Relaxed structures from a DFT study of Si on Ga's site at the Sb core of the 90° Shockley partial in GaSb (F-43m)

They can include metastable forms and reference structures, such as a clean host or a free molecule. Learned potentials proposed many of the starting structures, and made any amorphous part.

The defect in the dipole's cell (Ga287Sb288Si, charge -2, net moment 1 μB), relaxed in r2SCAN:
576
Lattice="21.2393 -21.3152 0.0118 23.7565 21.3152 -0.032 0 0 17.3492" pbc="T T T"
Sb 22.126 -18.214 0.046
Ga 24.597 -17.316 0.033
Sb 24.485 -14.661 0.02
Sb 16.967 -14.649 0.034
Ga 19.476 -13.759 0.032
Ga 26.949 -13.73 0.006
Sb 11.883 -11.124 0.039
Sb 19.439 -11.095 0.02
Ga 14.401 -10.207 0.009
Ga 21.947 -10.211 0.011
Sb 21.977 -7.55 0.005
Ga 16.977 -6.651 0.006
Ga 9.302 -6.629 0.029
Sb 9.212 -3.963 0.033
Sb 17.098 -3.989 -0.004
Sb 39.151 -4.018 0.025
Ga 4.148 -3.109 0.041
Ga 19.649 -3.108 -0.004
Sb 20.007 -0.46 -0.005
Sb 38.337 3.034 0.025
Sb 8.273 3.105 -0.005
Sb 22.854 3.107 -0.013
Sb 15.519 3.236 -0.004
Ga 33.087 3.886 0.02
Ga 40.823 4.003 0.024
Ga 17.996 4.063 -0.007
Sb 33.1 6.584 0.005
Sb 18.065 6.696 -0.008
Sb 25.501 6.664 -0.011
Ga 28.028 7.538 -0.007
Ga 35.638 7.485 0.021
Ga 20.548 7.579 -0.013
Sb 20.567 10.227 -0.007
Sb 28.062 10.204 -0.002
Ga 15.607 11.063 0.001
Ga 23.057 11.115 -0.005
Ga 30.581 11.088 0.01
Sb 15.57 13.695 0.028
Sb 23.016 13.77 0.004
Sb 30.554 13.759 0.004
Ga 18.021 14.649 0.001
Ga 25.511 14.654 0.002
Sb 25.408 17.31 0.008
Ga 20.371 18.199 0.014
Ga 34.348 -3.278 0.055
Sb 3.795 -0.452 0.14
Sb 41.295 -0.462 0.056
Ga 1.26 0.446 0.095
Ga 8.605 0.426 0.093
Ga 38.745 0.367 0.144
Ga 14.945 0.678 0.342
Sb 34.886 -0.754 0.373
Ga 12.66 0.665 1.346
Sb 13.225 -3.866 2.01
Sb 11.881 3.156 2.026
Sb 30.626 -11.097 2.133
Ga 33.126 -10.275 2.143
Sb 33.112 -7.654 2.138
Ga 28.197 -6.677 2.144
Ga 13.17 -6.556 2.104
Sb 28.287 -4.024 2.14
Ga 30.783 -3.161 2.135
Ga 15.853 -3.048 2.144
Sb 31.054 -0.506 2.071
Sb 23.725 -0.444 2.144
Ga 26.285 0.451 2.082
Sb 26.64 3.1 2.137
Ga 29.218 3.947 2.137
Ga 7.035 4.053 2.133
Ga 14.29 4.152 2.129
Ga 9.419 7.593 2.094
Sb 18.392 -18.2 2.209
Ga 20.879 -17.301 2.211
Sb 20.751 -14.648 2.196
Sb 28.192 -14.624 2.157
Ga 15.65 -13.818 2.205
Ga 23.242 -13.761 2.186
Sb 15.647 -11.124 2.188
Sb 23.195 -11.106 2.176
Ga 10.623 -10.176 2.203
Ga 18.169 -10.218 2.192
Ga 25.684 -10.207 2.169
Sb 25.704 -7.557 2.162
Sb 10.633 -7.476 2.192
Sb 18.205 -7.542 2.192
Ga 35.581 -6.767 2.224
Ga 20.732 -6.661 2.177
Sb 35.545 -4.145 2.241
Sb 5.457 -3.974 2.216
Sb 20.858 -3.997 2.178
Ga 23.386 -3.094 2.154
Ga 37.94 -3.053 2.191
Ga 7.964 -3.027 2.247
Sb 16.409 -0.432 2.241
Ga 18.899 0.449 2.194
Ga 42.511 0.462 2.198
Sb 34.292 2.948 2.222
Sb 4.601 3.096 2.191
Sb 19.148 3.106 2.163
Ga 36.947 3.77 2.196
Ga 21.644 4.008 2.159
Sb 36.894 6.508 2.192
Sb 29.299 6.628 2.151
Sb 21.76 6.666 2.158
Sb 14.353 6.762 2.158
Ga 31.846 7.492 2.186
Ga 16.847 7.573 2.161
Ga 24.262 7.562 2.158
Sb 16.851 10.204 2.167
Sb 24.301 10.222 2.164
Sb 31.868 10.19 2.175
Ga 19.323 11.11 2.161
Ga 26.809 11.112 2.165
Sb 19.277 13.757 2.162
Sb 26.785 13.775 2.173
Ga 21.753 14.652 2.173
Ga 29.294 14.676 2.178
Sb 21.639 17.305 2.176
Ga 24.114 18.194 2.174
Sb 23.78 20.853 2.206
Sb 37.363 -0.451 2.286
Ga 33.56 0.352 2.333
Ga 5.102 0.454 2.284
Sb 7.69 -0.361 2.435
Sb 12.669 -0.382 3.876
Ga 12.077 -2.977 4.233
Ga 29.897 0.407 4.246
Ga 10.676 4.108 4.227
Sb 10.659 6.737 4.246
Ga 26.96 -13.768 4.34
Sb 26.906 -11.123 4.333
Ga 14.39 -10.17 4.342
Ga 21.949 -10.221 4.345
Ga 29.387 -10.249 4.308
Sb 21.98 -7.561 4.338
Sb 29.378 -7.619 4.311
Sb 14.406 -7.474 4.312
Ga 31.876 -6.834 4.303
Ga 24.481 -6.66 4.328
Sb 31.878 -4.222 4.285
Sb 24.596 -4.004 4.319
Sb 39.182 -4.028 4.323
Ga 19.613 -3.086 4.343
Ga 27.101 -3.111 4.305
Sb 27.39 -0.46 4.293
Si 38.892 0.378 4.29
Ga 22.526 0.456 4.345
Sb 30.441 3.037 4.33
Sb 15.437 3.102 4.273
Sb 22.867 3.107 4.322
Sb 8.211 3.225 4.335
Ga 17.923 3.99 4.326
Ga 25.398 4.003 4.309
Sb 18.035 6.645 4.328
Sb 25.516 6.669 4.318
Ga 20.521 7.548 4.325
Ga 35.633 7.485 4.344
Ga 13.131 7.607 4.326
Ga 28.043 7.554 4.314
Sb 13.12 10.228 4.322
Sb 20.552 10.203 4.327
Sb 28.088 10.228 4.326
Ga 15.618 11.058 4.34
Ga 23.042 11.099 4.333
Ga 30.612 11.135 4.335
Sb 23.004 13.756 4.339
Sb 30.62 13.825 4.337
Ga 18.044 14.638 4.334
Ga 25.496 14.642 4.339
Sb 25.383 17.297 4.344
Sb 22.13 -18.207 4.383
Ga 24.605 -17.31 4.372
Sb 16.973 -14.672 4.369
Sb 24.483 -14.659 4.355
Ga 19.481 -13.773 4.364
Sb 11.881 -11.125 4.365
Sb 19.442 -11.11 4.353
Ga 16.951 -6.612 4.358
Ga 9.387 -6.508 4.369
Sb 17.039 -3.939 4.364
Sb 9.413 -3.797 4.373
Ga 34.309 -3.3 4.42
Ga 4.113 -3.12 4.372
Sb 3.764 -0.459 4.38
Sb 19.978 -0.438 4.415
Sb 41.4 -0.432 4.431
Ga 15.154 0.429 4.39
Ga 1.252 0.454 4.378
Sb 38.385 2.998 4.377
Ga 33.07 3.865 4.394
Ga 40.875 3.981 4.354
Sb 33.095 6.568 4.377
Sb 15.595 13.684 4.358
Ga 20.393 18.198 4.354
Ga 8.801 0.659 4.706
Sb 33.887 -0.694 4.794
Ga 11.081 0.652 5.705
Sb 31.262 -0.654 6.235
Ga 30.751 -3.236 6.43
Sb 11.825 3.142 6.375
Ga 9.431 7.578 6.435
Sb 20.748 -14.649 6.54
Sb 28.192 -14.614 6.524
Ga 15.704 -13.758 6.532
Ga 23.241 -13.765 6.528
Sb 15.671 -11.085 6.507
Sb 23.191 -11.109 6.517
Sb 30.634 -11.101 6.474
Ga 10.624 -10.183 6.531
Ga 18.19 -10.204 6.519
Ga 25.68 -10.215 6.499
Ga 33.121 -10.238 6.5
Sb 25.696 -7.565 6.497
Sb 33.112 -7.614 6.498
Sb 10.632 -7.483 6.534
Sb 18.223 -7.541 6.508
Ga 35.602 -6.773 6.535
Ga 20.745 -6.661 6.505
Ga 28.191 -6.698 6.481
Ga 13.165 -6.56 6.502
Sb 28.261 -4.054 6.475
Sb 5.429 -4.008 6.528
Sb 20.868 -4.002 6.496
Sb 13.213 -3.867 6.489
Ga 7.923 -3.055 6.521
Ga 23.394 -3.101 6.49
Ga 37.974 -3.13 6.491
Sb 23.734 -0.452 6.5
Sb 37.757 -0.445 6.47
Ga 26.24 0.471 6.469
Sb 4.599 3.111 6.532
Sb 19.124 3.094 6.498
Sb 26.62 3.115 6.485
Ga 37.056 3.947 6.55
Ga 14.309 4.01 6.459
Ga 21.635 3.993 6.487
Ga 29.18 3.993 6.469
Ga 7.045 4.065 6.531
Sb 36.959 6.626 6.509
Sb 14.333 6.659 6.474
Sb 21.754 6.656 6.492
Sb 29.283 6.659 6.491
Ga 16.818 7.539 6.495
Ga 24.261 7.548 6.488
Ga 31.826 7.525 6.517
Sb 16.84 10.181 6.507
Sb 24.297 10.208 6.497
Sb 31.86 10.211 6.51
Ga 19.317 11.092 6.496
Ga 26.805 11.092 6.497
Sb 19.281 13.741 6.499
Sb 26.773 13.754 6.503
Ga 21.757 14.649 6.51
Ga 29.279 14.648 6.5
Sb 21.654 17.306 6.52
Ga 24.13 18.202 6.522
Sb 18.388 -18.198 6.579
Ga 20.878 -17.305 6.559
Sb 35.568 -4.148 6.56
Ga 15.805 -3.006 6.557
Sb 7.345 -0.438 6.626
Ga 4.866 0.448 6.585
Ga 18.67 0.453 6.577
Ga 42.596 0.479 6.6
Sb 34.52 3.051 6.563
Sb 23.874 20.87 6.557
Sb 16.067 -0.346 6.739
Ga 35.228 0.469 6.726
Sb 11.074 -0.414 8.212
Ga 30.107 0.428 8.47
Ga 29.404 -10.217 8.642
Sb 29.411 -7.578 8.65
Sb 14.44 -7.524 8.648
Sb 31.929 -4.088 8.636
Ga 27.114 -3.098 8.641
Ga 11.708 -3.008 8.561
Sb 27.52 -0.457 8.57
Ga 22.518 0.459 8.65
Sb 30.474 3.073 8.607
Ga 10.688 4.089 8.562
Sb 10.65 6.715 8.603
Ga 13.133 7.564 8.637
Sb 13.125 10.19 8.639
Sb 22.135 -18.21 8.73
Ga 24.604 -17.311 8.713
Sb 24.491 -14.655 8.696
Sb 16.973 -14.643 8.713
Ga 19.482 -13.755 8.709
Ga 26.955 -13.723 8.681
Sb 11.882 -11.117 8.703
Sb 19.441 -11.092 8.695
Sb 26.914 -11.084 8.671
Ga 14.402 -10.205 8.68
Ga 21.949 -10.208 8.686
Sb 21.978 -7.548 8.68
Ga 16.976 -6.65 8.68
Ga 24.485 -6.656 8.668
Ga 31.9 -6.723 8.661
Ga 9.302 -6.627 8.702
Sb 9.211 -3.962 8.707
Sb 17.097 -3.988 8.67
Sb 24.602 -3.996 8.662
Sb 39.183 -4.047 8.671
Ga 4.151 -3.11 8.717
Ga 19.646 -3.108 8.67
Sb 20.005 -0.46 8.67
Sb 41.367 -0.463 8.73
Ga 38.849 0.396 8.739
Sb 38.355 3.045 8.719
Sb 8.272 3.105 8.67
Sb 22.853 3.108 8.661
Sb 15.519 3.236 8.67
Ga 33.087 3.887 8.693
Ga 25.383 4.007 8.654
Ga 40.843 4.012 8.712
Ga 17.996 4.062 8.666
Sb 33.1 6.585 8.674
Sb 18.066 6.695 8.665
Sb 25.5 6.666 8.663
Ga 28.027 7.539 8.666
Ga 35.635 7.495 8.678
Ga 20.548 7.58 8.662
Sb 20.567 10.228 8.668
Sb 28.062 10.205 8.672
Ga 15.609 11.061 8.674
Ga 23.058 11.113 8.667
Ga 30.581 11.089 8.683
Sb 15.578 13.695 8.701
Sb 23.02 13.766 8.677
Sb 30.553 13.76 8.678
Ga 18.038 14.624 8.663
Ga 25.514 14.652 8.677
Sb 25.412 17.307 8.686
Ga 20.395 18.19 8.69
Ga 34.413 -3.27 8.752
Sb 3.817 -0.451 8.819
Ga 8.604 0.426 8.769
Ga 1.293 0.452 8.784
Ga 14.945 0.677 9.016
Sb 34.91 -0.707 9.087
Ga 12.66 0.664 10.02
Sb 13.224 -3.865 10.685
Sb 31.057 -0.497 10.728
Sb 11.881 3.155 10.7
Sb 28.193 -14.624 10.832
Sb 30.626 -11.098 10.808
Ga 33.126 -10.28 10.817
Ga 25.686 -10.205 10.843
Sb 33.112 -7.659 10.811
Sb 25.707 -7.553 10.835
Ga 28.202 -6.673 10.816
Ga 13.17 -6.555 10.778
Sb 28.294 -4.019 10.809
Ga 30.792 -3.155 10.809
Ga 23.382 -3.093 10.827
Ga 15.852 -3.047 10.819
Sb 37.483 -0.557 10.793
Sb 23.719 -0.443 10.818
Ga 26.275 0.455 10.755
Sb 19.148 3.107 10.838
Sb 26.638 3.102 10.81
Ga 21.644 4.01 10.834
Ga 29.217 3.951 10.811
Ga 7.036 4.053 10.81
Ga 14.291 4.151 10.803
Sb 29.299 6.63 10.824
Sb 21.759 6.669 10.834
Sb 14.354 6.761 10.832
Ga 9.419 7.592 10.768
Ga 16.848 7.571 10.835
Ga 24.262 7.563 10.833
Sb 16.852 10.201 10.841
Sb 24.3 10.223 10.84
Sb 31.867 10.191 10.847
Ga 19.323 11.112 10.838
Ga 26.808 11.112 10.841
Sb 19.277 13.758 10.843
Ga 21.757 14.643 10.846
Sb 18.389 -18.203 10.901
Ga 20.874 -17.3 10.892
Sb 20.752 -14.646 10.873
Ga 15.652 -13.805 10.88
Ga 23.244 -13.76 10.861
Sb 15.648 -11.114 10.861
Sb 23.198 -11.104 10.85
Ga 10.623 -10.175 10.874
Ga 18.17 -10.212 10.866
Sb 10.633 -7.475 10.864
Sb 18.205 -7.538 10.866
Ga 35.583 -6.787 10.901
Ga 20.732 -6.659 10.851
Sb 35.566 -4.165 10.938
Sb 5.457 -3.975 10.893
Sb 20.855 -3.995 10.852
Ga 37.988 -3.148 10.852
Ga 7.965 -3.028 10.924
Sb 16.409 -0.432 10.916
Ga 18.898 0.45 10.869
Ga 42.53 0.458 10.9
Sb 34.292 2.978 10.904
Sb 4.603 3.096 10.871
Ga 36.945 3.83 10.874
Sb 36.886 6.547 10.851
Ga 31.846 7.494 10.858
Sb 26.784 13.775 10.85
Ga 29.294 14.675 10.854
Sb 21.646 17.292 10.855
Ga 24.117 18.192 10.851
Sb 23.795 20.852 10.879
Ga 33.546 0.393 11.042
Ga 5.107 0.454 10.97
Sb 7.694 -0.362 11.114
Sb 12.668 -0.382 12.551
Ga 12.078 -2.978 12.909
Ga 29.894 0.412 12.905
Sb 15.438 3.102 12.948
Ga 10.677 4.106 12.902
Sb 10.659 6.734 12.921
Ga 24.601 -17.312 13.049
Sb 16.973 -14.657 13.042
Sb 24.48 -14.661 13.031
Ga 19.48 -13.764 13.038
Ga 26.957 -13.77 13.015
Sb 11.88 -11.118 13.038
Sb 19.444 -11.103 13.027
Sb 26.903 -11.125 13.007
Ga 29.385 -10.252 12.983
Ga 14.389 -10.166 13.017
Ga 21.95 -10.218 13.018
Sb 21.981 -7.559 13.012
Sb 29.375 -7.621 12.984
Sb 14.406 -7.471 12.987
Ga 31.874 -6.842 12.976
Ga 24.482 -6.658 13.001
Ga 16.951 -6.611 13.033
Ga 9.388 -6.512 13.045
Sb 31.878 -4.229 12.955
Sb 24.595 -4.002 12.989
Sb 39.184 -4.031 13.039
Sb 17.039 -3.937 13.039
Sb 9.414 -3.799 13.05
Ga 4.111 -3.12 13.049
Ga 19.613 -3.085 13.018
Ga 27.099 -3.109 12.972
Sb 27.388 -0.458 12.96
Sb 41.322 -0.464 13.046
Ga 38.771 0.414 12.978
Ga 22.526 0.457 13.021
Sb 30.439 3.041 13.003
Sb 22.867 3.108 12.997
Sb 38.334 3.064 13.034
Sb 8.212 3.223 13.011
Ga 17.924 3.99 13.001
Ga 25.399 4.004 12.984
Ga 40.835 3.997 13.024
Sb 18.035 6.645 13.003
Sb 25.516 6.67 12.994
Ga 35.629 7.495 13.021
Ga 13.131 7.603 13
Ga 20.52 7.551 13.002
Ga 28.045 7.553 12.99
Sb 13.119 10.223 12.997
Sb 20.549 10.207 13.007
Sb 28.088 10.228 13.002
Ga 15.617 11.049 13.015
Ga 23.041 11.1 13.01
Ga 30.613 11.134 13.011
Sb 15.595 13.671 13.036
Sb 23.001 13.755 13.019
Sb 30.62 13.824 13.013
Ga 18.039 14.639 13.019
Ga 25.493 14.642 13.016
Sb 25.38 17.297 13.023
Ga 20.399 18.197 13.026
Sb 22.126 -18.211 13.061
Ga 34.307 -3.305 13.102
Sb 3.757 -0.461 13.061
Sb 19.978 -0.437 13.091
Ga 1.239 0.448 13.066
Ga 15.153 0.429 13.065
Ga 33.063 3.878 13.081
Sb 33.092 6.578 13.052
Ga 8.801 0.658 13.385
Sb 33.855 -0.7 13.472
Ga 11.082 0.651 14.382
Sb 31.238 -0.67 14.896
Sb 30.628 -11.108 15.148
Sb 28.247 -4.06 15.143
Ga 30.738 -3.255 15.098
Ga 26.248 0.47 15.144
Sb 11.826 3.142 15.05
Ga 14.309 4.01 15.134
Ga 29.181 3.99 15.147
Sb 14.333 6.659 15.149
Ga 9.428 7.573 15.109
Sb 18.359 -18.209 15.236
Ga 20.853 -17.315 15.227
Sb 20.739 -14.656 15.212
Sb 28.189 -14.618 15.199
Ga 15.698 -13.754 15.206
Ga 23.233 -13.772 15.202
Sb 15.67 -11.081 15.183
Sb 23.186 -11.114 15.191
Ga 10.626 -10.187 15.212
Ga 18.19 -10.202 15.193
Ga 25.675 -10.22 15.173
Ga 33.115 -10.248 15.174
Sb 25.691 -7.57 15.17
Sb 33.101 -7.628 15.173
Sb 10.633 -7.486 15.212
Sb 18.223 -7.539 15.183
Ga 35.589 -6.79 15.206
Ga 20.746 -6.66 15.179
Ga 28.185 -6.704 15.154
Ga 13.166 -6.561 15.179
Sb 35.547 -4.172 15.242
Sb 5.428 -4.009 15.204
Sb 20.87 -4.001 15.17
Sb 13.213 -3.867 15.165
Ga 7.923 -3.056 15.197
Ga 23.396 -3.101 15.163
Ga 37.932 -3.115 15.196
Ga 15.805 -3.006 15.233
Sb 23.739 -0.452 15.174
Sb 37.671 -0.457 15.208
Ga 42.504 0.45 15.234
Sb 4.598 3.108 15.206
Sb 19.124 3.095 15.174
Sb 26.621 3.114 15.16
Sb 34.508 3.052 15.238
Ga 21.636 3.993 15.162
Ga 37.036 3.971 15.21
Ga 7.044 4.063 15.206
Sb 36.948 6.642 15.191
Sb 21.755 6.656 15.167
Sb 29.285 6.657 15.168
Ga 16.817 7.538 15.171
Ga 24.261 7.548 15.164
Ga 31.827 7.527 15.197
Sb 16.839 10.179 15.185
Sb 24.297 10.209 15.174
Sb 31.86 10.211 15.187
Ga 19.313 11.099 15.177
Ga 26.805 11.092 15.173
Sb 19.271 13.75 15.189
Sb 26.772 13.754 15.178
Ga 29.278 14.647 15.176
Ga 21.749 14.651 15.189
Sb 21.643 17.304 15.2
Ga 24.117 18.204 15.197
Sb 23.814 20.866 15.225
Sb 7.342 -0.439 15.304
Ga 4.861 0.445 15.263
Ga 18.67 0.453 15.253
Sb 16.067 -0.346 15.414
Ga 35.152 0.457 15.426
Sb 11.076 -0.415 16.888
Ga 11.709 -3.009 17.236
Sb 27.531 -0.46 17.244
Ga 30.122 0.423 17.155
Ga 10.689 4.089 17.236
Sb 26.905 -11.093 17.346
Ga 29.394 -10.23 17.316
Sb 29.394 -7.596 17.325
Sb 14.44 -7.526 17.325
Ga 24.484 -6.657 17.342
Ga 31.88 -6.748 17.336
Sb 31.886 -4.122 17.306
Sb 24.603 -3.997 17.336
Ga 27.116 -3.101 17.317
Ga 22.522 0.457 17.325
Sb 30.476 3.07 17.284
Ga 25.384 4.005 17.33
Sb 10.649 6.715 17.278
Ga 13.133 7.564 17.313
Sb 13.123 10.19 17.315
